Calculated properties

Task: estimate the optB86b-vdW result for tin sesquiselenide (No. 164).
Answer: calculated Eg 0.00 eV

Q: What does r²SCAN, at 300 K with vibrations give for TaV2C2 (No. 166)?
A: The V(300 K) from r2SCAN with phonon contributions is 11.16 Å^3/atom.

Q: What does r2SCAN meta-GGA give for Sc2HCl2 (No. 164)?
A: The ΔEf is -1.42 eV atom⁻¹.

Task: estimate the r2SCAN meta-GGA result for Li3MgZn (No. 160).
Answer: calculated Eg 0.00 eV

Q: What does G0W0 from PBEsol give for Y4As3S (No. 139) (start: PBEsol)?
A: The electron lifetime at 2 eV (G0W0 on PBEsol) is 8.0 fs, the electron λ_inel (2 eV, G₀W₀ on PBEsol) is 5.2 nm, the quasihole lifetime at 2 eV from one-shot GW on top of PBEsol is 14.4 fs, the hole inelastic mean free path at 2 eV (G0W0 on top of PBEsol) is 5.6 nm and the electron λ_inel (5 eV, G₀W₀ on PBEsol) is 1.2 nm.

Q: What does r²SCAN+rVV10 give for PrBi2O4Br (No. 123)?
A: The incompressibility is 74 GPa.

Q: What does r2SCAN meta-GGA give for LiScVO4 (No. 74) (remark: without scattering by spins)?
A: The κph,a (300 K, r2SCAN BTE) is 8.01 W/(m K), the r2SCAN lattice thermal conductivity κL in the b direction at 300 K from the phonon Boltzmann equation is 6.28 W/(m K), the κph ∥ c (300 K, BTE, r2SCAN) is 7.38 W/(m K), the lattice contribution to the thermal conductivity at 300 K (directional average, single isotope per element, r2SCAN + BTE) is 7.24 W/(m K) and the r2SCAN-BTE phonon thermal conductivity at 300 K, maximised over all directions is 8.01 W/(m K).

Task: estimate the r²SCAN+rVV10 result for TiV2O4 (Fd-3m).
Answer: ΔEf -2.81 eV atom⁻¹

Q: What does DFT-LDA give for the scandium digermanide (061) surface (No. 63)?
A: The workfunction is 4.20 eV.

Q: What does anisotropic Eliashberg theory in r²SCAN give for Er2Pd3Ga5 (No. 36)?
A: The Tc (anisotropic Eliashberg, r2SCAN) is 1.1 K.

Q: What does r2SCAN meta-GGA give for the (101) surface of Cu2BeGeTe4 (I-4)?
A: The surface energy is 0.44 J/m^2.

Task: estimate the r2SCAN meta-GGA result for the inverse Heusler Fe2CoSi (110) surface.
Answer: workfunction 4.78 eV